DFT results

Compound; Symmetry; Method; Result
α-SnWO4; -; DFT-r2SCAN; "ΔG_OH* 1.44 eV; oxygen evolution overpotential η 1.96 V; ΔG_O* − ΔG_OH* 0.45 eV; absolute difference between 1.6 eV and the free energy change of the OH-to-O step 1.15 eV"
SrAgSF; P4/nmm; r²SCAN+rVV10; "ρ 5.53 g cm⁻³; signed distance to the hull of all other phases (positive above) -28 meV atom⁻¹; cohesive energy (E_coh) 4.57 eV/atom"